According to PET-OMat-S (machine-learned potential), ordered Ga0.2Al0.8N [#87] has a Voigt–Reuss–Hill shear modulus of 180.4 GPa, a Hill-averaged Young's modulus of 440.6 GPa, a C11 of 459.4 GPa, a C12 of 138.7 GPa, a C13 of 192.3 GPa and a C33 of 408.1 GPa.
According to HSE06 hybrid DFT, monoclinic indium orthotantalate has a theoretical largest energy gap near the Fermi level of 5.340 eV and a theoretical highest occupied to lowest unoccupied eigenvalue gap of 5.340 eV.
At the r2SCAN+SOC level, the (010) AlLuPt surface [#62] (8.7 Å thick) shows a theoretical energy gap of 0.0 eV.
According to r2SCAN+rVV10, the (001) surface of Sc2Ge [P4/nmm] (7.4 Å film) has a mean density of states in a window of roughly ±0.2 eV centred on EF of 0.376 states/eV per atom.
At the HSE06 hybrid DFT level, an Al substitutional on Tl in CuHO5SeTl [#11] (site fraction 1/4) (remark: not the ground state) shows a theoretical highest occupied to lowest unoccupied eigenvalue gap of 1.377 eV, a total spin moment ms of the cell of 2 μB and a largest atomic spin magnetic moment of 0.750 μB.
According to GFN1-xTB (tight binding), N substituting for C in Ge3SiC [C2/m] (1 in 6) has a mean density of states in a window of roughly ±0.4 eV centred on EF of 0.185 states/eV per atom.
At the HSE06 hybrid DFT level, the (110) surface of Pb2SeO4F2 [C2/c] (8.7 Å film) shows a mean nearest-neighbour distance of 1.945 angstrom, a slab thickness d between the centres of the outermost atoms of 6.976 angstrom and a min. internuclear distance of 1.626 angstrom.
According to r2SCAN meta-GGA, neutral antisite Mg on the Ca sublattice in CaMg2Rh [#62] (32-atom supercell) has a mean density of states in a window of roughly ±0.4 eV centred on EF of 0.455 states/eV per atom.
At the MACE-MPA-0 (machine-learned potential) level, Co2Os2Ga [Cm] shows a formation energy of 0.1 eV atom⁻¹.
According to HISS, the (001) pyrite lithium superoxide surface (7.2 Å thick) has a theoretical energy gap of 0.0 eV.
At the HSE06 hybrid DFT level, AlF2H4Lu [#139] shows a volumetric mass density of 3.628 g/cm³, a mean nearest-neighbour distance of 1.779 angstrom, a lattice constant a of 5.304 angstrom, a unit cell dimension c of 7.938 angstrom, an average F nearest-neighbor distance of 1.847 angstrom and an average H nearest-neighbor distance of 1.698 angstrom.
At the LDA (VWN) level, a Pd substitutional on Pt in In6Pt [#123] (site fraction 1/4) shows a mean density of states in a window of roughly ±0.4 eV centred on EF of 0.477 states/eV per atom.